Calculated properties

Calculations on Lu₃O₄Cl (P4/mmm) with HSE06 yield a theoretical direct gap Eg^dir of 3.11 eV and a mass density of 8.02 g cm⁻³.
With HSE06, we obtain for SrWO₄ (P6₂22) a theoretical direct gap Eg^dir of 6.25 eV.
With r2SCANh, we obtain for Cu8B24S13 (P1) a theoretical direct gap Eg^dir of 1.94 eV and a mass density of 3.49 g cm⁻³.
With HSE06, we obtain for LaO2H (I4/mcm) a theoretical direct gap Eg^dir of 2.94 eV.